Within HSE, the SrLaAg₂Ge₂ (112̄0) surface (space group P3̄m1, no. 164) (6.8-Å-thick slab) (remark: doubtful: it includes the strain energy of another functional's geometry) is found to have a surface energy of 1.0 J/m².

BaRh₃Ge₂ (space group P6/mmm, no. 191) was studied in PBEsol+DMFT, where its largest lasting moment of a d shell in the paramagnet equals 0.019 μB and its largest instantaneous moment of a d shell equals 1.118 μB.

Within HSE, a (001) slab of BaAuGa₂ (approximately 14 Å thick, indexed in the unit cell of the ordered structure) is found to have a work function of 3.3 eV.

Within GGA-PBEsol, the Hf₄CN (110) surface (space group I4₁md, no. 109) (8.0-Å-thick slab) is found to have a density of states within about 0.2 eV of the Fermi level of 0.791 states/eV per atom.

Within LDA, the point defect Sb_Fe in FeAl₆ (space group Cmcm, no. 63) (substitution level 1/4) is found to have a density of states within about 0.4 eV of the Fermi level of 0.421 states/eV per atom.

Within MACE-MPA-0 (machine-learned potential), the Sc₃Cu₄Si₂ (101̄0) surface (space group P6̄2m, no. 189) (5.5-Å-thick slab) is found to have a surface energy of 1.7 J/m².

the NiCuAl₃ (112̄0) surface (space group R3m, no. 160) (4.2-Å-thick slab) was studied in HISS, where its calculated band gap equals 0.0 eV.

Within HISS, the Co₂Al₃ (101) surface (space group I4/mmm, no. 139) (8.6-Å-thick slab) is found to have a calculated band gap of 0.0 eV.

Within HSE, the (11-20) surface of Sc4PdZnGa2 (space group R-3m) (7.0 Å film) (remark: doubtful: it includes the strain energy of another functional's geometry) is found to have a surface energy of 1.4 J/m².

The point defect Sn_Ge in kesterite Ag₂ZnGeSe₄ (substitution level 1/5) was studied in r²SCAN, where its lattice constant a equals 6.018 Å, its lattice constant c equals 11.10 Å, its mean distance from the doped site to its 4 nearest neighbours equals 2.553 Å and its change in volume per atom equals 1.222 %.

Cr4SnS8 (space group F-43m) was studied in GGA-PBEsol, where its elastic constant C44 equals 30.22 GPa, its largest spin moment on one atom equals 2.657 μB, its Poisson's ratio (Hill average) equals 0.329, its longitudinal speed of sound in a polycrystal equals 4.897 km/s, its transverse speed of sound in a polycrystal equals 2.470 km/s and its elastic Debye temperature equals 308.0 K.

Within HSE, the neutral point defect Vac_Se (site 3 of 5) in Cd₅HgSe₅Te (space group Cm, no. 8) (supercell of 36 atoms) is found to have a calculated widest gap near the Fermi level of 1.468 eV and a calculated gap between filled and empty levels of 1.468 eV.

Within r²SCAN, Re substituting for Ca in rock-salt CaO (space group Fm-3m) (1 in 16) is found to have a lattice constant a of 4.750 Å and a change in volume per atom of -2.756 %.

Within HISS, the Pt₂Te (0001) surface (space group P6₃/mmc, no. 194) (17.4-Å-thick slab) is found to have a work function of 5.0 eV.

The point defect Si_Ga (site 2 of 2) in InGa₄Te₇ (space group Pmn2₁, no. 31) (substitution level 1/8) was studied in r²SCAN, where its calculated widest gap near the Fermi level equals 1.162 eV and its calculated gap between filled and empty levels equals 0.000 eV.

The neutral point defect Al_Au in HfAuAl (space group F4̄3m, no. 216) (48-atom supercell, referenced to the pure elements) was studied in GGA-PBEsol, where its formation energy equals 2.8 eV.